DFT results

DFT (PBEsol) predicts that the band of the scissor of AsH2 bonded to Ge (one mode per cell) at the reacting site after the step AsH3(g) → AsH2* + H* (at neighbouring atoms of two dimers in one row (bare Ge and bare Ge)) on Si(001)-2×1 surface without adsorbates (lateral cell size 2.4 nm²) (remark: not checked against measurements; the product may have lower forms) has an IR band intensity per simulation cell (electric field along the surface normal) of 0.0 km/mol. DFT (PBEsol) gives the band of the N-C stretch of CH2 bonded to C and N (mixed with the N-C stretch of CH3 bonded to N; skeletal bend at Hf bonded to five N; 2 modes per cell) at the reacting site after the step N-H* + Hf(NEtMe)4 → N-Hf(NEtMe)3* + HNEtMe on NH<sub>2</sub>-functionalized (101) face of α-cristobalite SiO<sub>2</sub> (4.9 groups/nm²) (lateral cell size 1.6 nm²) (remark: not checked against measurements; one of several forms of this termination; the product may have lower forms; rough, from few k-points) an absolute IR intensity A per cell (E ∥ surface, both directions summed) of 51 km/mol. r2SCAN+rVV10 predicts that the band of the Mo-N stretch of N bonded to Mo and Si (mixed with the twist of NH2 bonded to two Si; Si-N stretch of N bonded to Mo and Si; one mode per cell) at the reacting site before the step N-MoF5* + N2H4 → N-MoF4(NHNH2)* + HF (earlier: MoF6 binds at N-H and loses F as HF; one surface proton had also moved) on β-Si<sub>3</sub>N<sub>4</sub>(0001) with 6.0 NH<sub>2</sub>/nm² and 6.0 NH/nm² (lateral cell size 1.5 nm²) (remark: not checked against measurements) has an IR band intensity per simulation cell (electric field along the surface normal) of 200 km/mol.